Simulation summary

formula & space group & case & method & remark & result \\
\hline
MgScZr & I4mm & - & DFT (PBEsol) & - & lowest optical phonon at the zone centre (negative if imaginary) 181.2 cm⁻¹ \\
In2Bi & Fm-3m, #225 & - & vdW-DF-cx & - & volume 34.6 Å³ per atom \\
CdCoC4N4Se4 & I-4, #82 & - & DFT (PBEsol) & doubtful & hole mass (harmonic mean over directions) 2.589 m_e \\
CuAg6Sb2 & P-62m & - & r2SCAN meta-GGA & - & density 8.949 g/cm³; mean distance to the nearest neighbour 2.686 Å; lattice constant a 7.171 Å; lattice constant c 3.976 Å; mean distance from the Ag site to its first shell of neighbours 2.999 Å \\
HfFe2O & Cmmm, #65 & up-up-down spin configuration & HSE06 hybrid DFT & - & largest spin moment on one atom 3.128 μB \\
Al4SnSb2Se & I-42m, #121 & - & HSE06 hybrid DFT & - & volume 28.1 Å³ per atom \\
MgCd2Zn4Te7 & R3m, #160 & - & PET-OMat-S+D3(BJ) (machine-learned potential) & - & lowest optical phonon at the zone centre (negative if imaginary) 17.58 cm⁻¹ \\
Pb2FeAsO6 & Fm-3m, #225 & - & PET-OMat-S (machine-learned potential) & not the ground state; without LO-TO splitting & top optical phonon 728 cm⁻¹ \\
SnGeSSe & P21/m, #11 & (001) in-plane biaxial strain of -1% & rev-vdW-DF2 & - & calculated smallest direct gap 0.953 eV \\
Rb4Al5In & Imm2, #44 & (001) in-plane biaxial strain of -1% & MACE-MPA-0 (machine-learned potential) & - & volume 32.7 Å³ per atom \\
BeHgPbSe4 & Ama2, #40 & - & optB86b-vdW & doubtful: it includes the strain energy of another functional's geometry & energy relative to the I-4 order 32.23 meV/atom \\
monoclinic HfO2 & - & shear strain of +3% between the [010] and [001] directions & HSE06 hybrid DFT & - & mean distance to the nearest neighbour 2.061 Å; shortest distance from O to its first shell of neighbours 2.025 Å; longest distance from O to its first shell of neighbours 2.273 Å \\
Hf3Zr2TiCu6 & Cmm2, #35 & - & r2SCAN meta-GGA & - & calculated band gap 0.00 eV \\
YRh2Zn3 & P6/mmm & - & DFT (PBEsol) & - & volume 16.2 Å³ per atom \\
Ta3Ru & Pm-3n, #223 & - & vdW-DF-cx & - & volume 16.8 Å³ per atom \\
UNiP2 & P4/nmm, #129 & (001) in-plane biaxial strain of +1% & PBEsol+SOC & - & net moment 0.20 μB per atom \\
N & P21, #4 & P = 4 GPa & optB88-vdW & - & shear modulus (Hill average) 5.80 GPa; Young's modulus (Hill average) 16.30 GPa; Poisson's ratio (Hill average) 0.404 \\
Ruddlesden–Popper Sr3Ti2O7 & I4/mmm & +1.5% biaxial strain in the (100) plane & HSE06 hybrid DFT & - & calculated smallest direct gap 3.718 eV; energy relative to the unstrained cell 5.087 meV/atom; mean in-plane stress, positive in tension 4.449 GPa \\
TeSe & P1 & -0.5% uniaxial strain along [100] & HSE06+D3 & - & lattice constant a 4.414 Å; lattice constant b 4.521 Å; lattice constant c 10.71 Å; density 5.457 g/cm³; mean distance to the nearest neighbour 2.509 Å; shortest distance from Se to its first shell of neighbours 2.375 Å \\
Al4As3Sb & I212121, #24 & - & HSE06 hybrid DFT & - & median energy of the optical transitions 5.027 eV; energy relative to the P-4m2 order -3.427 meV/atom \\
Zr2MnIr2CuAl2 & Fmm2, #42 & - & GAM & - & calculated band gap 0.00 eV \\
CsTiI3 & P63/mmc, #194 & (10-10) in-plane biaxial strain of +2% & DFT-LDA & - & net moment 0.28 μB per atom \\
Chevrel-phase Mo3Te4 & - & - & r2SCAN meta-GGA & - & shear modulus (Hill average) 14.50 GPa; Young's modulus (Hill average) 38.34 GPa; elastic constant C11 60.60 GPa; elastic constant C12 20.26 GPa; elastic constant C13 28.29 GPa; elastic constant C33 49.16 GPa \\
SnS2O6 & P-3m1 & - & r2SCAN+D3(BJ) & - & onset of strong absorption (10 per μm) 3.683 eV; reflectance at 589 nm 9.014 %; refractive index at 589 nm 1.858; extinction coefficient at 589 nm 0.000; refractive index at 193 nm 1.857; extinction coefficient at 193 nm 0.251 \\